Calculated properties

rock-salt MgO with 4 Be for Mg in 16 formula units (one quasi-random cell, (001) film at +1% biaxial strain, space group P1, pseudocubic axes a ≤ b) was studied in DFT-LDA (remark: the same calculation in r2SCAN+rVV10 missed its lab check; r2SCAN+rVV10 missed a lab check of how strain shifts anatase's soft mode), where its polar soft-mode frequency ω_SM along a equals 423 cm-1, its polar soft-mode frequency ω_SM along b equals 385 cm-1, its soft phonon frequency for polarization along c equals 446 cm-1, its fraction of the a-axis ionic permittivity due to the soft mode equals 0.08, its soft-mode fraction of the ionic dielectric constant along b equals 0.11 and its soft-mode share of the c-axis lattice permittivity equals 0.07.

an isolated system of one neutral zirconium atom and one neutral barium atom (ΔE = E_pair − ΣE_atom, lowest electronic state identified) was studied in scalar-relativistic CCSD(T) (remark: not checked against measurements), where its interaction potential at an internuclear distance of 1.4 Å equals 60.64 eV, its interaction potential at an internuclear distance of 1.5 Å equals 41.14 eV, its interaction potential at an internuclear distance of 1.6 Å equals 27.86 eV, its interaction potential at an internuclear distance of 1.8 Å equals 12.47 eV, its interaction potential at an internuclear distance of 2 Å equals 5.057 eV and its interaction potential at an internuclear distance of 2.2 Å equals 1.543 eV.

the gas-phase reaction GeH3Et → GeH2Et + H was studied in a collision-limit estimate on PBE0-D3(BJ) (remark: not checked against measurements), where its upper-bound log10 k(p→∞) at 200 °C, with k in s⁻¹ equals -20.8, its upper-bound log10 k(p→∞) at 300 °C, with k in s⁻¹ equals -14.3 and its upper-bound log10 k(p→∞) at 400 °C, with k in s⁻¹ equals -9.6.

Within HSE06 on r²SCAN geometries, Al interstitial in hydrogenated amorphous silicon carbonitride (a-SiCN:H, 39 at.% H) (+1 charge state, average over supercells) (remark: not checked against measurements; the glass is a bond-switching model; a lower path may be missing) is found to have a migration barrier over 10 Å from the lowest-energy site of 3.44 eV.

MnP-type NiSi(010) with one adsorbed H atom per cell (114 Å² surface cell) was studied in LAK + Boltzmann transport (remark: the same calculation in r2SCAN missed its lab check on pure metals), where its surface diffuseness 1 − p (0 = fully specular) equals 0.624, its direction-averaged (ρ − ρ_bulk)·d per surface of a thick film equals 13.57 μΩ cm nm, its surface-scattering contribution to the resistivity–thickness product per surface, thick-film limit, current along [100] equals 9.87 μΩ cm nm, its surface-scattering contribution to the resistivity–thickness product per surface, thick-film limit, current along [001] equals 17.28 μΩ cm nm, its σ_d (diffuse scattering, per defect) equals 25.6 Å² and its increase in ρt over the clean surface, normalized to 1 defect per nm² equals 5.56 μΩ cm nm.

Pinacolborane adsorbed on amorphous Al2O3 with 7.2 OH per nm² (1.11 nm² cell, gas at 10 Pa) was studied in transition-state theory on optB88-vdW//r²SCAN+rVV10 (remark: not checked against measurements; includes a surface proton's move; one patch of a glass that a learned potential made; the slab has a lower form), where its log10 θ_eq of the intact molecule at 250 °C, neglecting reactions equals -2.6.

gaseous SOF3 (name: trifluorooxosulfur) was studied in ωB97M-V//ωB97X-D3(BJ) (remark: not checked against measurements), where its vertical ionization energy equals 11.61 eV, its adiabatic ionisation energy equals 8.68 eV, its vertical electron affinity (VEA) equals 2.73 eV and its anion vertical electron detachment energy (VEDE) equals 5.34 eV.

Within ωB97X-D3(BJ), gaseous SnCl3(SMe)⁺ (doublet, cation of: trichloro(methanethiolato)tin) is found to have a ∠(Cl–Sn–S)_max of 104 degrees.

A Zn atom (bonded to 5 O; 3.52 Å from the defect) at an O vacancy holding one H (charge -1; as H on metal; the missing O was bonded to 4 Zn; nearest metals Zn at 1.5 Å, Zn at 1.7 Å, In at 2.1 Å, Zn at 2.7 Å and Zn at 3.3 Å) in amorphous mixed oxide of indium, gallium and zinc in the atomic proportions 1:1:4 was studied in r2SCAN meta-GGA (remark: such values missed their lab check; a learned potential made the glass; it may ionize in a larger cell; metals trap two of the electrons, and in HSE06 such forms are almost never as stable as charge +1), where its nuclear quadrupole coupling constant C_Q of ⁶⁷Zn equals -8.9 MHz and its EFG asymmetry parameter η equals 0.63.

one Pd atom on free-standing monolayer 1T-SnS2 with two S vacancies, one in each face and as close as they can be (where it lands) was studied in r²SCAN+rVV10 (remark: this method missed its lab check), where its out-of-plane distance from the center plane of the sheet equals 0.66 Å.

Within HSE06 on r²SCAN geometries, a Zn atom (bonded to 4 O; 3.58 Å from the defect) at an O vacancy (charge +2; the missing O was bonded to 2 In, 1 Ga and 1 Zn; nearest metals Ga at 2.2 Å, Zn at 2.4 Å, In at 2.4 Å, In at 3.0 Å and Zn at 3.4 Å) in amorphous InGaZnO4 (remark: such values missed their lab check; a learned potential made the glass) is found to have a nuclear quadrupole coupling constant C_Q of ⁶⁷Zn of -20.1 MHz.

a free-standing (101) slab of tetragonal (P42/nmc) Hf0.5Zr0.5O2 with 5 cation layers (Miller indices referred to a 3.6 × 3.6 × 5.2 Å cell, alternating Hf and Zr planes, 5 H2O adsorbed per 45 Å² cell on each surface) was studied in LDA on r²SCAN+rVV10 geometries (remark: the same calculation in r2SCAN+rVV10 missed its lab check), where its γ_surf (mean of both faces, relative to the crystal and free H2O at 0 K) equals -1.04 J/m² and its adsorption energy per H2O relative to the bare film (negative if favorable) equals -1.401 eV.